{"formula": "Cr₂Pd₅Pt₅", "sg": "C2/m", "xc": "r2SCAN", "Cr 3d partial density of states at the Fermi level per eV per Cr atom": 1.49, "Pd 4d partial density of states at the Fermi level per eV per Pd atom": 1.02, "Pt 5d partial density of states at the Fermi level per eV per Pt atom": 1.15}
{"formula": "MnIrSi", "sg": "Pnma", "xc": "r2SCAN", "Mn 3d partial density of states at the Fermi level per eV per Mn atom": 0.056, "Ir 5d partial density of states at the Fermi level per eV per Ir atom": 0.042, "Si 3p partial density of states at the Fermi level per eV per Si atom": 0.031}
{"formula": "TiNb6Mo5", "sg": "Cmmm", "xc": "r2SCAN", "Ti 3d partial density of states at the Fermi level per eV per Ti atom": 1.79, "Nb 4d partial density of states at the Fermi level per eV per Nb atom": 0.71, "Mo 4d partial density of states at the Fermi level per eV per Mo atom": 0.66}
{"formula": "Ba₂MgAg₄Sn₃", "sg": "P4̄m2", "xc": "r2SCAN", "Ba 5d partial density of states at the Fermi level per eV per Ba atom": 0.53, "Ag 4d partial density of states at the Fermi level per eV per Ag atom": 0.064, "Sn 5s partial density of states at the Fermi level per eV per Sn atom": 0.035, "Sn 5p partial density of states at the Fermi level per eV per Sn atom": 0.61}